First-principles data

r2SCAN shifted to the HSE06 gap run on Ba₂HfTiS₆ [R3̄m] finished: n∞ = 3.02, ε∞ = 9.11, 589 nm refractive index = 3.33, zero-frequency electronic birefringence Δn(0) = 0.112, optical birefringence at 589 nm = 0.147, lowest photon energy with direct absorption coefficient α_dir ≥ 1 μm⁻¹ = 1.22 eV
r2SCAN shifted to the HSE06 gap run on HgZnCr₂O₈ [P3̄m1] finished: n∞ = 2.23, ε∞ = 4.98, 589 nm refractive index = 2.36, zero-frequency electronic birefringence Δn(0) = 0.043, optical birefringence at 589 nm = 0.092, constringence = 12
r2SCAN shifted to the HSE06 gap run on MgS [P6₃mc] finished: n∞ = 1.97, ε∞ = 3.87, 589 nm refractive index = 2.02, zero-frequency electronic birefringence Δn(0) = 0.007, optical birefringence at 589 nm = 0.008, constringence = 25 [experiment: MgS (B1, Fm-3m): refractive index 2.271 (at 589 nm); MgS (rock salt, Fm-3m): electronic permittivity 5.1]
r2SCAN+rVV10 shifted to the HSE06 gap run on AuInS₂ [I4̄2m] finished: n∞ = 2.49, ε∞ = 6.18, 589 nm refractive index = 2.64, zero-frequency electronic birefringence Δn(0) = 0.025, optical birefringence at 589 nm = 0.007, constringence = 13
r2SCAN+U shifted to the HSE06 gap run on Sr5Ca3Mn3Ti5O24 [P1] finished: n∞ = 2.33, ε∞ = 5.43, 589 nm refractive index = 2.49, zero-frequency electronic birefringence Δn(0) = 0.024, optical birefringence at 589 nm = 0.060, lowest photon energy with direct absorption coefficient α_dir ≥ 1 μm⁻¹ = 2.55 eV
r2SCAN shifted to the HSE06 gap with spin–orbit coupling run on BaPbSn₂Se₄ [P2/m] finished: n∞ = 4.43, ε∞ = 19.7, 589 nm refractive index = 4.47, zero-frequency electronic birefringence Δn(0) = 0.095, optical birefringence at 589 nm = 0.130, lowest photon energy with direct absorption coefficient α_dir ≥ 1 μm⁻¹ = 0.33 eV
r2SCAN+rVV10 shifted to the HSE06 gap run on PrFe(CN)₆·4H₂O [Cmcm] finished: n∞ = 1.64, ε∞ = 2.68, 589 nm refractive index = 1.66, zero-frequency electronic birefringence Δn(0) = 0.023, optical birefringence at 589 nm = 0.027, constringence = 33
r2SCAN+rVV10 shifted to the HSE06 gap run on CsEr₃Se₅ [Pnma] finished: n∞ = 2.39, ε∞ = 5.70, 589 nm refractive index = 2.57, zero-frequency electronic birefringence Δn(0) = 0.076, optical birefringence at 589 nm = 0.102, lowest photon energy with direct absorption coefficient α_dir ≥ 1 μm⁻¹ = 2.86 eV
r2SCAN+rVV10 shifted to the HSE06 gap run on Cs2SnBr5F [I4mm] finished: n∞ = 1.81, ε∞ = 3.28, 589 nm refractive index = 1.86, zero-frequency electronic birefringence Δn(0) = 0.039, optical birefringence at 589 nm = 0.042, constringence = 19
r2SCAN+rVV10 shifted to the HSE06 gap run on Re₂O₄Cl₅ [P1] finished: n∞ = 2.02, ε∞ = 4.07, 589 nm refractive index = 2.11, zero-frequency electronic birefringence Δn(0) = 0.126, optical birefringence at 589 nm = 0.175, lowest photon energy with direct absorption coefficient α_dir ≥ 1 μm⁻¹ = 2.83 eV
r2SCAN+rVV10 shifted to the HSE06 gap run on C₁₀H₉Cl₂NO₃ [P1̄] finished: n∞ = 1.75, ε∞ = 3.07, 589 nm refractive index = 1.79, zero-frequency electronic birefringence Δn(0) = 0.257, optical birefringence at 589 nm = 0.293, constringence = 26
r2SCAN shifted to the HSE06 gap run on AgCuInCl₆ [C2] finished: n∞ = 2.05, ε∞ = 4.21, 589 nm refractive index = 2.64, zero-frequency electronic birefringence Δn(0) = 0.108, optical birefringence at 589 nm = 0.458, lowest photon energy with direct absorption coefficient α_dir ≥ 1 μm⁻¹ = 2.03 eV
r2SCAN+rVV10 shifted to the HSE06 gap run on C₁₈H₂₆F₁₂HgN₂P₂S₂ [P1̄] finished: n∞ = 1.70, ε∞ = 2.91, 589 nm refractive index = 1.75, zero-frequency electronic birefringence Δn(0) = 0.240, optical birefringence at 589 nm = 0.284, constringence = 22
r2SCAN+rVV10 shifted to the HSE06 gap run on C11H9NO2Se [P-1] finished: n∞ = 1.81, ε∞ = 3.26, 589 nm refractive index = 1.85, zero-frequency electronic birefringence Δn(0) = 0.192, optical birefringence at 589 nm = 0.212, constringence = 26
r2SCAN shifted to the HSE06 gap run on elpasolite Rb2KGaF6 [Fm-3m] finished: n∞ = 1.43, ε∞ = 2.04, 589 nm refractive index = 1.43, constringence = 110, lowest photon energy with direct absorption coefficient α_dir ≥ 1 μm⁻¹ = 8.85 eV, calculated energy difference ΔE (absorption onset minus band gap) = 0.39 eV
r2SCAN+rVV10 shifted to the HSE06 gap run on Tl₂PbHgCl₆ [R3] finished: n∞ = 2.06, ε∞ = 4.26, 589 nm refractive index = 2.16, zero-frequency electronic birefringence Δn(0) = 0.057, optical birefringence at 589 nm = 0.067, constringence = 13
r2SCAN+rVV10 shifted to the HSE06 gap run on CsLiTiBr6 [P312] finished: n∞ = 1.92, ε∞ = 3.69, 589 nm refractive index = 2.07, zero-frequency electronic birefringence Δn(0) = 0.030, optical birefringence at 589 nm = 0.073, constringence = 5.6
r2SCAN shifted to the HSE06 gap with spin–orbit coupling run on Bi₂O₂(SO₃) [P1] finished: n∞ = 2.28, ε∞ = 5.22, 589 nm refractive index = 2.40, zero-frequency electronic birefringence Δn(0) = 0.157, optical birefringence at 589 nm = 0.225, constringence = 14
r2SCAN+rVV10 shifted to the HSE06 gap run on ZnIn₂Te₂Se₂ [C2] finished: n∞ = 2.79, ε∞ = 7.81, 589 nm refractive index = 3.22, zero-frequency electronic birefringence Δn(0) = 0.142, optical birefringence at 589 nm = 0.198, lowest photon energy with direct absorption coefficient α_dir ≥ 1 μm⁻¹ = 1.72 eV
r2SCAN+rVV10 shifted to the HSE06 gap run on Cu₃Zn(OH)₆Cl₂ [P3̄m1] finished: n∞ = 1.76, ε∞ = 3.09, 589 nm refractive index = 1.79, zero-frequency electronic birefringence Δn(0) = 0.013, optical birefringence at 589 nm = 0.022, constringence = 35
r2SCAN+U shifted to the HSE06 gap run on Mg₃Mn₅O₄(BO₃)₄ [P1] finished: n∞ = 1.96, ε∞ = 3.84, 589 nm refractive index = 2.19, zero-frequency electronic birefringence Δn(0) = 0.280, optical birefringence at 589 nm = 0.706, lowest photon energy with direct absorption coefficient α_dir ≥ 1 μm⁻¹ = 2.19 eV
r2SCAN shifted to the HSE06 gap run on AgSi₂BO₆ [C2/c] finished: n∞ = 1.65, ε∞ = 2.71, 589 nm refractive index = 1.66, zero-frequency electronic birefringence Δn(0) = 0.017, optical birefringence at 589 nm = 0.017, constringence = 70
r2SCAN shifted to the HSE06 gap run on Cs₄NaHf₃H₂F₁₉ [P2₁/m] finished: n∞ = 1.48, ε∞ = 2.18, 589 nm refractive index = 1.49, zero-frequency electronic birefringence Δn(0) = 0.016, optical birefringence at 589 nm = 0.017, constringence = 91
r2SCAN+rVV10 shifted to the HSE06 gap run on CsK₃Ag₂As₂ [Pm] finished: n∞ = 2.59, ε∞ = 6.72, 589 nm refractive index = 3.32, zero-frequency electronic birefringence Δn(0) = 0.409, optical birefringence at 589 nm = 1.022, lowest photon energy with direct absorption coefficient α_dir ≥ 1 μm⁻¹ = 1.95 eV
r2SCAN shifted to the HSE06 gap run on Ba3Tm2O5F2 [I4/mmm] finished: n∞ = 1.82, ε∞ = 3.33, 589 nm refractive index = 1.85, zero-frequency electronic birefringence Δn(0) = 0.011, optical birefringence at 589 nm = 0.012, constringence = 43
r2SCAN shifted to the HSE06 gap run on perovskite LaWN₃ finished: n∞ = 3.25, ε∞ = 10.6, 589 nm refractive index = 3.73, zero-frequency electronic birefringence Δn(0) = 0.360, optical birefringence at 589 nm = 0.514, lowest photon energy with direct absorption coefficient α_dir ≥ 1 μm⁻¹ = 2.33 eV
r2SCAN+rVV10 shifted to the HSE06 gap run on BiAuS2 [P1] finished: n∞ = 3.11, ε∞ = 9.66, 589 nm refractive index = 3.81, zero-frequency electronic birefringence Δn(0) = 0.122, optical birefringence at 589 nm = 0.203, lowest photon energy with direct absorption coefficient α_dir ≥ 1 μm⁻¹ = 1.93 eV
r2SCAN shifted to the HSE06 gap run on SrSmCuS₃ [Pnma] finished: n∞ = 2.43, ε∞ = 5.88, 589 nm refractive index = 2.58, zero-frequency electronic birefringence Δn(0) = 0.087, optical birefringence at 589 nm = 0.093, lowest photon energy with direct absorption coefficient α_dir ≥ 1 μm⁻¹ = 2.72 eV
r2SCAN shifted to the HSE06 gap run on Ac₂AsH₂I [P3̄m1] finished: n∞ = 2.66, ε∞ = 7.09, 589 nm refractive index = 2.98, zero-frequency electronic birefringence Δn(0) = 0.005, optical birefringence at 589 nm = 0.026, lowest photon energy with direct absorption coefficient α_dir ≥ 1 μm⁻¹ = 2.51 eV
r2SCAN shifted to the HSE06 gap run on SrMoO₄ [C2/m] finished: n∞ = 1.79, ε∞ = 3.19, 589 nm refractive index = 1.82, zero-frequency electronic birefringence Δn(0) = 0.044, optical birefringence at 589 nm = 0.047, constringence = 33 [experiment: SrMoO4 (I41/a): refractive index 1.91 (at 589 nm)]
r2SCAN+U shifted to the HSE06 gap run on CuCrAsO₆ [P4₂nm] finished: n∞ = 2.97, ε∞ = 8.82, 589 nm refractive index = 2.87, zero-frequency electronic birefringence Δn(0) = 0.002, optical birefringence at 589 nm = 0.063, lowest photon energy with direct absorption coefficient α_dir ≥ 1 μm⁻¹ = 1.60 eV
r2SCAN+rVV10 shifted to the HSE06 gap run on Ca₂PBr [R3̄m] finished: n∞ = 2.29, ε∞ = 5.23, 589 nm refractive index = 2.49, zero-frequency electronic birefringence Δn(0) = 0.039, optical birefringence at 589 nm = 0.099, lowest photon energy with direct absorption coefficient α_dir ≥ 1 μm⁻¹ = 2.65 eV